Task: estimate the r2SCAN result for an In atom (bonded to 6 O at 2.11 to 2.32 Å) in amorphous In-Ga-Zn-O (In:Ga:Zn = 4:1:1) (no defects, quench #7) (remark: such values missed their lab check, which had only other elements; a learned potential made the glass).
Answer: C_Q (e²qQ/h) of ¹¹⁵In 138 MHz and EFG asymmetry parameter η 0.46

Task: estimate the HSE06 on r2SCAN geometries result for an In atom (bonded to 6 O; 3.47 Å from the defect) at an O vacancy (charge +2; the missing O was bonded to 2 In and 2 Ga; nearest metals Ga at 2.1 Å, In at 2.3 Å, Ga at 2.4 Å, In at 2.7 Å and Ga at 3.3 Å) in amorphous In-Ga-Zn-O (In:Ga:Zn = 2:3:1) (remark: such values missed their lab check, which had only other elements; a learned potential made the glass).
Answer: C_Q (e²qQ/h) of ¹¹⁵In -249 MHz

Q: What does r2SCAN give for an In atom (with a share of the trapped electrons; neighbours O at 2.10, 2.12, 2.15 and 2.16 Å; nearest metal In at 2.80 Å; 2.28 Å from the defect) at an O vacancy (charge 0; the missing O was bonded to 3 In; nearest metals In at 1.7 Å, In at 2.3 Å, In at 2.5 Å, In at 3.0 Å and In at 3.2 Å) in amorphous In-Zn oxide (In:Zn = 2:1) (remark: such values missed their lab check, which had only other elements; a learned potential made the glass; the structure isn't a minimum in HSE06; the sign means little, as η is near 1)?
A: The C_Q (e²qQ/h) of ¹¹⁵In is 98 MHz and the EFG asymmetry parameter η is 1.

Q: What does LAK on r2SCAN geometries give for an In atom (bonded to 5 O; to 6 O without the defect; 3.42 Å from the defect) at an O vacancy with two H 4.3 Å away (charge 0; as two H on metals; the missing O was bonded to 4 In; the metals nearest to the vacant site are In at 2.2 Å, In at 2.7 Å, In at 2.7 Å, In at 2.9 Å and Zn at 3.0 Å) in amorphous In-Zn oxide (In:Zn = 1:2) (remark: such values missed their lab check, which had only other elements; a learned potential made the glass; includes a lasting rearrangement of the glass)?
A: The C_Q (e²qQ/h) of ¹¹⁵In is 260 MHz.